crystal & space group & theory & computed minimum direct energy gap [eV] & computed energy gap including spin-orbit interaction [eV] \\
\hline
NaScGe2O6 & C2/c, no. 15 & HSE06 & 5.65 & 5.57 \\